{"formula": "monoclinic Ba2Zn2Al", "sg": "C2/m", "xc": "r2SCAN meta-GGA", "plasma frequency [eV]": 2.53, "rms Fermi velocity [×10⁵ m/s]": 3.04, "resistivity times mean free path [×10⁻¹⁶ Ω m²]": 27.0, "lowest plasma frequency [eV]": 1.55, "highest plasma frequency [eV]": 3.16, "resistivity times mean free path along best axis [×10⁻¹⁶ Ω m²]": 16.9}
{"formula": "orthorhombic V6AuSn", "sg": "Amm2", "xc": "r2SCAN meta-GGA", "plasma frequency [eV]": 1.92, "rms Fermi velocity [×10⁵ m/s]": 1.81, "resistivity times mean free path [×10⁻¹⁶ Ω m²]": 26.7, "lowest plasma frequency [eV]": 1.58, "highest plasma frequency [eV]": 2.18, "resistivity times mean free path along best axis [×10⁻¹⁶ Ω m²]": 21.2}
{"formula": "tetragonal Mg3Pd12In", "sg": "P4/mmm", "xc": "r2SCAN meta-GGA", "plasma frequency [eV]": 4.45, "rms Fermi velocity [×10⁵ m/s]": 3.78, "resistivity times mean free path [×10⁻¹⁶ Ω m²]": 11.7, "lowest plasma frequency [eV]": 3.95, "highest plasma frequency [eV]": 4.69, "resistivity times mean free path along best axis [×10⁻¹⁶ Ω m²]": 10.6}
{"formula": "HfNb2Ir", "sg": "F-43m", "xc": "r2SCAN meta-GGA", "plasma frequency [eV]": 4.97, "rms Fermi velocity [×10⁵ m/s]": 4.56, "resistivity times mean free path [×10⁻¹⁶ Ω m²]": 10.6}
{"formula": "MgTiRhZn", "sg": "P4mm", "xc": "r2SCAN meta-GGA", "plasma frequency [eV]": 3.44, "rms Fermi velocity [×10⁵ m/s]": 3.69, "resistivity times mean free path [×10⁻¹⁶ Ω m²]": 17.4, "lowest plasma frequency [eV]": 2.99, "highest plasma frequency [eV]": 4.20, "resistivity times mean free path along best axis [×10⁻¹⁶ Ω m²]": 15.1}
{"formula": "La3GeSb", "sg": "Cmcm", "xc": "r2SCAN+rVV10", "plasma frequency [eV]": 2.32, "rms Fermi velocity [×10⁵ m/s]": 3.08, "resistivity times mean free path [×10⁻¹⁶ Ω m²]": 30.6, "lowest plasma frequency [eV]": 1.94, "highest plasma frequency [eV]": 2.71, "resistivity times mean free path along best axis [×10⁻¹⁶ Ω m²]": 23.4}
{"formula": "YAuZn", "sg": "Pnma", "xc": "r2SCAN meta-GGA", "plasma frequency [eV]": 3.98, "rms Fermi velocity [×10⁵ m/s]": 4.43, "resistivity times mean free path [×10⁻¹⁶ Ω m²]": 15.0, "lowest plasma frequency [eV]": 3.24, "highest plasma frequency [eV]": 4.56, "resistivity times mean free path along best axis [×10⁻¹⁶ Ω m²]": 11.8}
{"formula": "monoclinic BaPd3Ga", "sg": "Cm", "xc": "r2SCAN meta-GGA", "plasma frequency [eV]": 3.38, "rms Fermi velocity [×10⁵ m/s]": 5.07, "resistivity times mean free path [×10⁻¹⁶ Ω m²]": 22.7, "lowest plasma frequency [eV]": 3.05, "highest plasma frequency [eV]": 3.80, "resistivity times mean free path along best axis [×10⁻¹⁶ Ω m²]": 18.1}